According to SevenNet-0 (machine-learned potential), HfZrGe2O8 (space group I-4) (+1% biaxial strain in the (001) plane) has an energy relative to the unstrained cell of 2.604 meV/atom and a mean in-plane stress, positive in tension of 3.889 GPa.

At the GGA-PBE level, Sr$_{2}$TiSnO$_{6}$ (space group P4/mmm, No. 123) (+4.5% [110]/[001] shear strain) shows an energy relative to the unstrained cell of 7.618 meV/atom and a shear stress of 4.151 GPa.

At the LDA level, rutile SnO$_{2}$ (space group P4$_{2}$/mnm, No. 136) (+1.6% isotropic strain within the (001) plane) shows an energy relative to the unstrained cell of 5.685 meV/atom and a mean in-plane stress, positive in tension of 4.733 GPa.

At the SevenNet-l3i5 (machine-learned potential) level, HCrO$_{2}$ (space group Pm, No. 6) (-1.2% strain applied along the [001] axis) (remark: doubtful) shows an energy relative to the unstrained cell of 0.517 meV/atom and a uniaxial stress, positive in tension of -1.513 GPa.

At the GFN1-xTB (tight binding) level, SnSi$_{5}$C$_{6}$ (space group P3m1, No. 156) (+1.5% strain applied along the [0001] axis) shows an energy relative to the unstrained cell of 3.214 meV/atom and a uniaxial stress, positive in tension of 5.861 GPa.

At the PET-OMAD-S (machine-learned potential) level, Sn$_{2}$GeSeTe$_{2}$ (space group P$\bar{3}$m1, No. 164) (+0.8% isotropic strain within the (0001) plane) shows an energy relative to the unstrained cell of 0.525 meV/atom and a mean in-plane stress, positive in tension of 0.386 GPa.

According to PET-OMat-S (machine-learned potential), Li$_{6}$CoMnN$_{4}$ (space group I222, No. 23) (+1.5% isotropic strain within the (001) plane) has an energy relative to the unstrained cell of 3.133 meV/atom and a mean in-plane stress, positive in tension of 3.619 GPa.

According to PET-OMat-S (machine-learned potential), Hf$_{3}$NbO$_{8}$ (space group Pm$\bar{3}$m, No. 221) (-1.5% isotropic strain within the (001) plane) has an energy relative to the unstrained cell of 9.637 meV/atom and a mean in-plane stress, positive in tension of -9.691 GPa.

At the PBE+D3(BJ) level, ordered In$_{0.5}$Ga$_{0.5}$Se$_{0.75}$Te$_{0.25}$ (space group P3m1, No. 156) (+2.25% [11$\bar{2}$0]/[1$\bar{1}$00] shear strain) shows an energy relative to the unstrained cell of 0.874 meV/atom and a shear stress of 0.494 GPa.

According to GGA-PBEsol, SrHfCO (space group R3m, No. 160) ((0001) biaxial strain, ε$_{∥}$ = -2.4%, ε$_{⊥}$ = 0) has an energy relative to the unstrained cell of 18.79 meV/atom and a mean in-plane stress, positive in tension of -8.967 GPa.

According to MACE-MPA-0+D3(BJ) (machine-learned potential), Ba2SrTi3O9 (space group P3m1) (-2% uniaxial strain along [1-100]) has an energy relative to the unstrained cell of 3.757 meV/atom and a uniaxial stress, positive in tension of -5.030 GPa.

At the MACE-MPA-0 (machine-learned potential) level, SrPbTi$_{2}$O$_{6}$ (space group Pmm2, No. 25) (+1.5% [001]/[100] shear strain) shows an energy relative to the unstrained cell of 0.535 meV/atom and a shear stress of 0.902 GPa.

According to PET-OMAD-S (machine-learned potential), ordered Sn$_{0.3}$Si$_{0.7}$ (space group I$\bar{4}$m2, No. 119) (-1.5% strain applied along the [001] axis) has an energy relative to the unstrained cell of 1.127 meV/atom and a uniaxial stress, positive in tension of -0.938 GPa.

At the PET-OMat-S (machine-learned potential) level, ZnSiO$_{3}$ (space group C2/m, No. 12) (under uniaxial strain of -2.25% in the [010] direction, other dimensions fixed) shows an energy relative to the unstrained cell of 5.669 meV/atom and a uniaxial stress, positive in tension of -8.370 GPa.

At the PET-OMAD-S (machine-learned potential) level, Ge3Sn (space group P-4m2) (-2.4% uniaxial strain along [110]) shows an energy relative to the unstrained cell of 2.446 meV/atom and a uniaxial stress, positive in tension of -1.229 GPa.

According to MACE-MPA-0 (machine-learned potential), B1 PbTe (+1.2% strain applied along the [001] axis) has an energy relative to the unstrained cell of 1.347 meV/atom and a uniaxial stress, positive in tension of 1.000 GPa.

According to LDA, ZnTe (+1% isotropic strain within the (111) plane) has an energy relative to the unstrained cell of 1.538 meV/atom and a mean in-plane stress, positive in tension of 1.127 GPa.

At the LDA level, hexagonal BN ((0001) biaxial strain, ε$_{∥}$ = +1.5%, ε$_{⊥}$ = 0) shows an energy relative to the unstrained cell of 13.20 meV/atom and a mean in-plane stress, positive in tension of 15.51 GPa.

According to SevenNet-l3i5 (machine-learned potential), WMo$_{2}$ (space group Fmmm, No. 69) (-1.5% isotropic strain within the (001) plane) has an energy relative to the unstrained cell of 5.867 meV/atom and a mean in-plane stress, positive in tension of -4.050 GPa.

According to r2SCAN+D3(BJ), alpha-SnO (space group P4/nmm) (+2.4% biaxial strain in the (001) plane, other dimensions held) has an energy relative to the unstrained cell of 10.90 meV/atom and a mean in-plane stress, positive in tension of 4.364 GPa.

According to PET-OMat-S (machine-learned potential), Pt2Ni2GeSi3 (space group Pm) (-0.75% uniaxial strain along [100]) has an energy relative to the unstrained cell of 0.299 meV/atom and a uniaxial stress, positive in tension of -0.865 GPa.

At the PET-OMAD-S (machine-learned potential) level, Ga$_{3}$AsSb$_{2}$ (space group Imm2, No. 44) (under uniaxial strain of +1% in the [010] direction, other dimensions fixed) shows an energy relative to the unstrained cell of 0.836 meV/atom and a uniaxial stress, positive in tension of 1.006 GPa.

At the PET-MAD-S 1.6 (machine-learned potential) level, rock-salt SnP (+3% strain applied along the [001] axis) shows an energy relative to the unstrained cell of 7.207 meV/atom and a uniaxial stress, positive in tension of 3.584 GPa.

At the MACE-MPA-0 (machine-learned potential) level, PdRuSi (space group P$\bar{6}$2m, No. 189) (+1% isotropic strain within the (0001) plane) shows an energy relative to the unstrained cell of 1.107 meV/atom and a mean in-plane stress, positive in tension of 1.185 GPa.

According to GFN1-xTB (tight binding), Ga$_{5}$AlN$_{6}$ (space group Cm, No. 8) (+0.8% isotropic strain within the (010) plane) has an energy relative to the unstrained cell of 1.009 meV/atom and a mean in-plane stress, positive in tension of 1.567 GPa.

At the MEAM (force field) level, Mn2CoNi (space group P4/mmm) (+1.2% shear strain between [100] and [001]) (remark: doubtful: it relaxed to a cell whose proportions differ from the given one's by over 8%) shows an energy relative to the unstrained cell of 0.462 meV/atom and a shear stress of 1.070 GPa.

According to PET-OMat-S+D3(BJ) (machine-learned potential), GaAlN2 (space group P3m1) (+0.5% uniaxial strain along [1-100]) has an energy relative to the unstrained cell of 0.269 meV/atom and a uniaxial stress, positive in tension of 1.579 GPa.

At the r2SCAN+rVV10 level, InGaS2 (space group P-6m2) (+3% biaxial strain in the (0001) plane) shows an energy relative to the unstrained cell of 14.89 meV/atom and a mean in-plane stress, positive in tension of 3.246 GPa.

At the MACE-MPA-0 (machine-learned potential) level, In5GaN6 (space group Cm) (-0.8% uniaxial strain along [001]) shows an energy relative to the unstrained cell of 0.422 meV/atom and a uniaxial stress, positive in tension of -1.091 GPa.

According to r²SCAN, CSi$_{9}$ (space group I$\bar{4}$, No. 82) (+4.5% [100]/[001] shear strain) has an energy relative to the unstrained cell of 11.14 meV/atom and a shear stress of 4.496 GPa.

At the PET-OMat-S (machine-learned potential) level, W$_{2}$C (space group P$\bar{3}$1m, No. 162) (+1.2% isotropic strain within the (10$\bar{1}$0) plane) shows an energy relative to the unstrained cell of 6.061 meV/atom and a mean in-plane stress, positive in tension of 6.139 GPa.

At the GGA-PBEsol level, ordered Hf$_{0.5}$Zr$_{0.25}$Ti$_{0.25}$O$_{2}$ (space group P$\bar{4}$2m, No. 111) ((001) biaxial strain, ε$_{∥}$ = +2.4%, ε$_{⊥}$ = 0) shows an energy relative to the unstrained cell of 19.39 meV/atom and a mean in-plane stress, positive in tension of 11.96 GPa.